{"formula": "Al2Pd5Ta", "sg": "No. 139", "xc": "DFT-r2SCAN", "DOS at EF [per eV per atom]": 0.43}